First-principles data

| compound | space group | system | method | remark | result |
|---|---|---|---|---|---|
| CoNi2Si6 | Immm | (100) surface, 3.8 Å film | r2SCAN meta-GGA | doubtful | mean density of states in a window of roughly ±0.2 eV centred on E$_F$ 0.273 states/eV per atom |
| Zn$_2$C | P4$_2$/mnm, No. 136 | - | PET-MAD-S 1.6 (machine-learned potential) | - | V/N 12.4 Å³/atom |
| rhodium aluminide | - | (110)-oriented slab, ~8 Å thick | DFT (PBEsol) | - | vacuum work function 4.91 eV |
| PdAu | P4/nmm | (110) surface, 4.0 Å film | DFT (PBE) | - | vacuum work function 5.35 eV |